Computed values

At the HSE06 level, orthorhombic Bi2In2CuAg(1 1 0) surface (F222, No. 22) (film thickness 7.2 Å) (remark: doubtful) shows a density of states within about 0.2 eV of the Fermi level of 0.349 states/eV per atom.
At the PBEsol level, Mg4Ac8Ni4O23N (P4mm) shows a largest spin moment on one atom of 0.508 μB.
According to BEEF-vdW, orthorhombic WGe2(0 0 1) surface (Pnma, No. 62) (film thickness 17.1 Å) has a work function of 4.29 eV.
At the PET-OMat-S (machine-learned potential) level, neutral V_Se (site 6 of 6) in monoclinic SnCd7S2Se6 (Cm, No. 8) (32-site supercell, all Δμ = 0 relative to the elemental phases) shows a formation energy of 1.71 eV.
At the PBEsol level, Cd_Sn in cubic SnTi3 (Pm-3m, No. 221) (1 out of 8) shows a substitution energy of 1.15 eV.
At the HSE12s level, rhombohedral Sn2Ni3Au2(10-11) surface (R-3m, No. 166) (film thickness 11.0 Å) (remark: doubtful: it includes the strain energy of another functional's geometry) shows a surface energy of 1.37 J/m2.
At the PBEsol level, Mo_Ta in cubic perovskite TaKO3 (1 out of 8) (remark: doubtful) shows a net spin moment of the cell of 0.333 μB and a largest spin moment on one atom of 0.149 μB.
According to PBEsol, Ni substituting for Co in FeCo2Ga (Fm-3m) (1 in 16) has a density of states within about 0.4 eV of the Fermi level of 0.577 states/eV per atom, a spin polarisation near the Fermi level of -29.62 %, a net spin moment of the cell of 40.52 μB and a largest spin moment on one atom of 2.786 μB.
At the HSE06 level, Mo_W in tetragonal CoWZrSi2 (I-4m2, No. 119) (1 out of 5) shows a density of states within about 0.4 eV of the Fermi level of 0.379 states/eV per atom, a spin polarisation near the Fermi level of 2.76 %, a net spin moment of the cell of 11.84 μB and a largest spin moment on one atom of 1.865 μB.
According to TASK, a neutral H interstitial in TiTa3O6 (R-3) (40-atom cell) has a net spin moment of the cell of 1 μB and a largest spin moment on one atom of 0.257 μB.
At the r2SCAN level, monoclinic PdNi4Co5Fe2 (C2/m, No. 12) (remark: doubtful: it includes the strain energy of another functional's geometry) shows an energy of mixing from Fe2Co5Ni5 and Fe2Co5Pd5 in the C2/m structure of 6.145 meV/atom.
At the r2SCAN+rVV10+SOC level, hexagonal ordered ScSe0.5S0.5 (P63/mmc, No. 194) shows a density of states within about 0.4 eV of the Fermi level of 0.385 states/eV per atom.
According to r2SCAN, Mg2Pd3Sb (P-3m1) has a volume of 16.6 Å³/atom.
According to PET-MAD-S 1.6 (machine-learned potential), Ge_Al in cubic AlPt3 (Pm-3m, No. 221) (1 out of 8) has a substitution energy of 1.94 eV.
According to OFR2, As_Ge in orthorhombic MgCaGe (Pnma, No. 62) (1 out of 8) has a calculated gap between filled and empty levels of 0.000 eV.
At the TASK level, CdGeP2 chalcopyrite shows a calculated widest gap near the Fermi level of 1.815 eV and a calculated gap between filled and empty levels of 1.815 eV. As measured, it has a band gap of 1.72 eV (chalcopyrite, 298 K, direct).
According to r2SCAN, the (010) surface of CsSnF2Br (Cm) (3.6 Å film) has an ionization energy of 5.78 eV.
At the r2SCAN level, monoclinic PbGe3Si14C2 (Pm, No. 6) shows a density of 3.600 g/cm³, a mean distance to the nearest neighbour of 2.245 Å, a lattice constant a of 6.593 Å, a lattice constant b of 3.787 Å, a lattice constant c of 15.72 Å and a β of the conventional cell of 98.11 °.
According to PBEsol, a (100) slab of Sn4CoMn (thickness of about 10 Å, with substitution of the outermost Sn by Al) has a net magnetic moment of 0.52 μB/atom.
According to r2SCAN, rhombohedral ordered Mg0.25Hg0.75Te (R3m, No. 160) has a lattice constant a of 4.638 Å and a lattice constant c of 45.17 Å.
At the r2SCAN level, As substituting for Sn (site 2 of 3) in Ca2RhIr3Sn4 (C222) (1 in 12) shows a density of states within about 0.4 eV of the Fermi level of 0.470 states/eV per atom.
At the r2SCAN level, S_N in tetragonal MgLiBN2 (I-4m2, No. 119) (1 out of 18) shows a lattice constant a of 3.841 Å, a lattice constant c of 8.901 Å, a mean distance from the doped site to its nearest neighbour of 1.707 Å and a change in volume per atom of 4.317 %.
At the r2SCAN level, orthorhombic Pd4InSb3(0 1 0) surface (Imm2, No. 44) (film thickness 16.8 Å) shows a calculated band gap of 0.00 eV.
According to rMS-RPBEl, neutral Tc_i in rhombohedral TcCsCl6 (R-3m, No. 166) (32-site supercell, all Δμ = 0 relative to the elemental phases) (remark: doubtful: it includes the strain energy of another functional's geometry) has a formation energy of 2.22 eV.
At the SCAN level, tetragonal Ru2Ge3 (I4/mmm, No. 139) (remark: doubtful: the run may have ended in a false, metastable or unconverged electronic or spin state) shows a net magnetic moment of 0.00 μB/atom.
According to PBEsol, Ga2V2O7 (C2/m) has an elastic Debye temperature of 514.9 K.
According to SevenNet-0 (machine-learned potential), LiMgPdSn-type CoFeCrGe has a shear modulus (Hill average) of 10.64 GPa, a Young's modulus (Hill average) of 31.38 GPa, an elastic constant C11 of 225.1 GPa, an elastic constant C12 of 193.3 GPa, an elastic constant C44 of 8.10 GPa and a Poisson's ratio (Hill average) of 0.474.
According to HSE06, pyroxene ZnCaGe2O6(0 0 1) surface (film thickness 5.2 Å) has a calculated smallest direct gap of 4.018 eV.
At the r2SCAN+rVV10 level, Co_Cu (site 6 of 6) in monoclinic Cu11Sb3 (Pm, No. 6) (1 out of 22) shows a density of states within about 0.4 eV of the Fermi level of 0.253 states/eV per atom, a spin polarisation near the Fermi level of -8.12 % and a largest spin moment on one atom of 1.762 μB.
At the SCAN+rVV10 level, the (100) surface of CoPtCu2 (I-4m2) (7.4 Å film) shows a density of states within about 0.2 eV of the Fermi level of 0.476 states/eV per atom, a spin polarisation near the Fermi level of -36.80 % and a largest spin moment on one atom of 2.115 μB.
At the rVV10+SOC level, hexagonal TlMg2(10-10) surface (P-62m, No. 189) (film thickness 14.1 Å) shows a work function of 3.95 eV.
According to HSE06, As substituting for P in Y2Pd6P3 (P31m) (1 in 9) has a substitution energy of 0.36 eV.